Computed values

[r2SCAN+SOC] (100) TaNb2Mo5 surface in I4/mmm, 4.5 Å thick film (remark: doubtful): N(E) within ~0.2 eV of E_F = 1.271 states/eV per atom
[DFT (r2SCAN)] (110) CaMgLa2 surface in P4/mmm, 8.5 Å thick film: N(E) within ~0.2 eV of E_F = 0.899 states/eV per atom
[hybrid DFT (HSE06)] (110) Ru3Ir2NiAl2 surface in P4/mmm, 9.6 Å thick film: N(E) within ~0.2 eV of E_F = 0.662 states/eV per atom
[DFT (PBEsol)] (010) WCoPt surface in Imm2, 9.2 Å thick film: N(E) within ~0.2 eV of E_F = 1.092 states/eV per atom, spin polarization near the Fermi level = -18.17 %, maximum atom-resolved spin moment = 1.384 μB
[hybrid DFT (HSE06)] (10-10) Zr3PtPd2Al3 surface in P-62m, 11.9 Å thick film: N(E) within ~0.2 eV of E_F = 0.452 states/eV per atom
[hybrid DFT (HSE06)] (100) TaMo surface in P4/nmm, 9.6 Å thick film (remark: doubtful): N(E) within ~0.2 eV of E_F = 0.724 states/eV per atom
[DFT (LDA)] (10-10) hexagonal PdTe surface, 14.4 Å thick film: N(E) within ~0.2 eV of E_F = 0.500 states/eV per atom
[DFT (PBEsol)] (100) YCuSb2 surface in P4/nmm, 4.3 Å thick film: N(E) within ~0.2 eV of E_F = 0.377 states/eV per atom
[DFT (PBEsol)] BaHfAs2 in R-3m: N(E) within ~0.2 eV of E_F = 0.188 states/eV per atom, mean magnitude of the group velocity on the Fermi surface = 5.888 10⁵ m/s, G_Hill = 40.14 GPa, Young's modulus (Voigt–Reuss–Hill average) = 101.1 GPa, C11 = 114.0 GPa, C12 = 33.81 GPa
[WC] RhCu3 in I4/mmm: N(E) within ~0.2 eV of E_F = 0.693 states/eV per atom, mean magnitude of the group velocity on the Fermi surface = 2.228 10⁵ m/s
[HSEsol] (010) CaMg3Zn surface in P2_1/m, 8.5 Å thick film (remark: doubtful): N(E) within ~0.2 eV of E_F = 0.374 states/eV per atom
[DFT (LDA)] CoPt2Cu in P4/mmm, (110) surface, 7.6 Å film: N(E) within ~0.2 eV of E_F = 1.247 states/eV per atom, spin polarization near the Fermi level = -53.98 %, maximum atom-resolved spin moment = 1.994 μB
[DFT (PBEsol)] HfTiGe in P-62m, (10-10) surface, 12.1 Å film: N(E) within ~0.2 eV of E_F = 0.930 states/eV per atom
[SCAN+rVV10] YSc2ZrSb2 in I4mm, (100) surface, 4.2 Å film: N(E) within ~0.2 eV of E_F = 1.651 states/eV per atom
[r2SCAN+SOC] (10-11) AlB2-type ZrB2 surface, 8.6 Å thick film: N(E) within ~0.2 eV of E_F = 0.225 states/eV per atom
[DFT (r2SCAN)] Pd8Te, (110)-oriented film, approx. thickness 12 Å, Ni instead of the outermost Pd: N(E) within ~0.2 eV of E_F = 0.993 states/eV per atom, spin polarization near the Fermi level = -45.91 %, maximum atom-resolved spin moment = 0.638 μB
[DFT (PBEsol)] Ta2Pt in I4/mmm: N(E) within ~0.2 eV of E_F = 0.950 states/eV per atom, mean magnitude of the group velocity on the Fermi surface = 3.962 10⁵ m/s
[DFT (r2SCAN)] (100) Sr2Mn3As2O2 surface in I4/mmm, 3.9 Å thick film (remark: doubtful): N(E) within ~0.2 eV of E_F = 0.307 states/eV per atom
[hybrid DFT (HSE06)] MgLaPt in P4/nmm, (100) surface, 6.3 Å film: N(E) within ~0.2 eV of E_F = 0.709 states/eV per atom
[DFT (LDA)] Mg3VRh4 in P4/mmm: N(E) within ~0.2 eV of E_F = 0.653 states/eV per atom, maximum atom-resolved spin moment = 0.000 μB
[DFT (r2SCAN)] Co2PtNi2Al5, (101)-oriented film, roughly 8 angstroms thick, using the ordered phase's crystallographic axes, outermost aluminum atoms replaced by copper: N(E) within ~0.2 eV of E_F = 0.390 states/eV per atom, spin polarization near the Fermi level = -5.58 %, maximum atom-resolved spin moment = 1.833 μB
[DFT (PBEsol)] (001) Hf4NbN4 surface in I4/m, 6.8 Å thick film: N(E) within ~0.2 eV of E_F = 0.492 states/eV per atom
[DFT (PBEsol)] Fe2Co in P-3m1, (10-10) surface, 3.4 Å film: N(E) within ~0.2 eV of E_F = 0.810 states/eV per atom, spin polarization near the Fermi level = -59.89 %, maximum atom-resolved spin moment = 2.865 μB
[r2SCAN-L] CaAg2In in Fm-3m: N(E) within ~0.2 eV of E_F = 0.436 states/eV per atom, mean magnitude of the group velocity on the Fermi surface = 8.011 10⁵ m/s
[DFT (LDA)] (110) MgRh2In surface in Fm-3m, 8.9 Å thick film (remark: doubtful): N(E) within ~0.2 eV of E_F = 0.559 states/eV per atom
[hybrid DFT (HSE06)] LiDySe2 in R-3m: N(E) within ~0.2 eV of E_F = 0.675 states/eV per atom, spin polarization near the Fermi level = -99.95 %, maximum atom-resolved spin moment = 4.884 μB
[hybrid DFT (HSE06)] Y3Zn2Si4 in C2/m, (110) surface, 11.3 Å film: N(E) within ~0.2 eV of E_F = 0.322 states/eV per atom
[TASK] TiAsS4 in P2/m, 2D sheet, thickness 1 layer: N(E) within ~0.2 eV of E_F = 0.307 states/eV per atom
[r2SCAN+SOC] (110) La5P4S surface in I4/mmm, 11.9 Å thick film: N(E) within ~0.2 eV of E_F = 0.226 states/eV per atom
[hybrid DFT (HSE06)] La2AuGe, (110) film, about 10 Å thick (on the ordered crystal's own axes), with Y for the outermost La: N(E) within ~0.2 eV of E_F = 0.674 states/eV per atom
[hybrid DFT (HSE06)] Ti4NbRu5 in P4/mmm, (110) surface, 4.3 Å film: N(E) within ~0.2 eV of E_F = 0.501 states/eV per atom
[BEEF-vdW] (110) AgCu2 surface in I4/mmm, 9.6 Å thick film: N(E) within ~0.2 eV of E_F = 0.248 states/eV per atom